WAg (space group Cmme, orthorhombic), (001) surface plane, 9.3 Å thin film; DFT (PBEsol); work function φ 4.75 eV
Sn2Te3 (space group R-3m), sheet, 2 layers; MS1; work function φ 4.79 eV
PdZrWSe6, neutral W_Se (site 3 of 6) in a sheet, 27-atom simulation cell; r2SCAN+SOC; work function φ 5.29 eV
PtGeTe (space group Pca21, orthorhombic), (010) surface plane, 12.6 Å thin film; DFT (PBEsol) (remark: doubtful); work function φ 4.87 eV
Sr2Ag6Sn (space group P-3m1), (10-10) surface, 10.3 Å film; HSE06 hybrid DFT; work function φ 2.76 eV
TaAu5 (space group C2/m, monoclinic), (110) surface plane, 5.6 Å thin film; r2SCAN meta-GGA; work function φ 4.84 eV
RhCoPt2 (space group R-3m, rhombohedral), (11-20) surface plane, 8.1 Å thin film; BEEF-vdW; work function φ 5.17 eV
Mg5HfAu6 (space group C2/m), (100) surface, 7.0 Å film; HSE06 hybrid DFT; work function φ 4.04 eV
InGaTe (space group P3m1, trigonal), (11-20) surface plane, 8.3 Å thin film; DFT (PBEsol); work function φ 3.95 eV
CsMo3S3 (space group P63/m), (0001) surface, 6.6 Å film; DFT (PBEsol); work function φ 3.89 eV
Ta2WMo2 (space group Fmm2, orthorhombic), (010) surface plane, 4.6 Å thin film; DFT (PBEsol); work function φ 4.67 eV
Ru4RhAl5 (space group P4/m, tetragonal), (101) surface plane, 10.8 Å thin film; r2SCAN meta-GGA; work function φ 4.28 eV
BaMgGa3 (space group I-4m2, tetragonal), (100) surface plane, 9.0 Å thin film; HSE06 hybrid DFT; work function φ 3.42 eV
HfSHBr, Ta substituting for Hf in a sheet, 1 in 9; PBEsol+SOC (remark: doubtful); work function φ 4.79 eV
LaNiGe2 (space group Cmcm, orthorhombic), (001) surface plane, 8.4 Å thin film; r2SCAN meta-GGA; work function φ 3.85 eV
ScMnGe (space group P-62m), (10-10) surface, 22.6 Å film; DFT (PBEsol); work function φ 3.50 eV